First-principles data

## MoCdInF6 (space group P312, no. 149)
HSE06 results
lowest q = 0 optical phonon frequency ν_opt (minus sign if imaginary): 49.51 cm⁻¹

## CsRbK2Au2P2 (space group Pm, no. 6)
HSE06 results
theoretical electronic band gap: 1.4 eV

## Y3Ir2Cu (space group P4/mmm, no. 123)
MACE-MPA-0 (machine-learned potential) results
remark: without LO-TO splitting
top zone-centre optical mode: 180 cm⁻¹

## MnCoPtAu (space group Pmmm, no. 47)
AM05 results
remark: not the ground state
D(E) averaged from about 0.4 eV below to about 0.4 eV above E_F: 1.155 states/eV per atom
maximum local spin moment: 3.766 μ_B

## Hg2Cd2Se2TeS (space group P1)
PET-OMat-S+D3(BJ) (machine-learned potential) results
formation energy from the elements: -0.3 eV per atom

## MgRh2NiC (space group P4/mmm), -2.4% biaxial strain in the (110) plane
PBEsol results
lowest q = 0 optical phonon frequency ν_opt (minus sign if imaginary): 70.41 cm⁻¹

## In3Ga3P4Sb2 (space group P3m1, no. 156), [11-20]–[1-100] shear strain: +4.5%
GAM results
ΔE vs. the undeformed cell: 5.732 meV per atom
shear stress σ_s: 1.375 GPa

## Ni6Ga4AlIn (space group I4/mmm, no. 139)
PET-OMat-S (machine-learned potential) results
average volume per atom: 13 A^3/atom

## CsRbLi4P2 (space group Pmm2, no. 25)
rVV10+SOC results
K_0: 22 GPa

## CaZnHf2O6 (space group Imm2, no. 44)
MACE-MPA-0 (machine-learned potential) results
remark: without LO-TO splitting
top zone-centre optical mode: 769 cm⁻¹

## Cd5S3Te2 (space group R3m)
PBEsol results
polycrystalline shear modulus in the Voigt-Reuss-Hill approximation: 15.30 GPa
Hill-averaged Young's modulus: 41.69 GPa
stiffness matrix element C11: 74.93 GPa
stiffness matrix element C12: 39.43 GPa
stiffness matrix element C13: 35.52 GPa
stiffness matrix element C33: 83.08 GPa

## indium (space group Cmcm, no. 63)
r2SCAN results
theoretical density: 7.177 g/cm^3
⟨d_NN⟩: 3.268 Å
cell length a: 3.478 Å
length of lattice vector b: 5.534 Å
cell length c: 5.520 Å
minimum In–neighbor distance d_min: 3.268 Å
experimental value: In (face-centred tetragonal, I4/mmm): density = 7.3 g/cm³ (293 K)

## RuO2 (space group P42/mnm), +5.4% shear strain between [110] and [001]
r2SCAN results
free-carrier plasma energy averaged over all directions: 3.451 eV
⟨ρλ⟩ (orientational average): 13.45 10⁻¹⁶ Ω m²
ΔE vs. the undeformed cell: 11.57 meV per atom
shear stress σ_s: 6.604 GPa
experimental value: unstrained RuO2 (P42/mnm): plasma energy = 5.22 eV (Drude term of Drude-Lorentz fit, bulk)

## Zn3CdHg2Se4Te2 (space group Cm, no. 8)
HSE06 results
theoretical electronic band gap: 0.3 eV

## CsRbAuBi (space group Ama2), on the lattice of CsKAuBi
r2SCAN results
remark: without LO-TO splitting
top zone-centre optical mode: 149 cm⁻¹

## Rb2BiOF5 (space group I4mm)
r2SCAN results
CBM effective mass: 1.08 m_e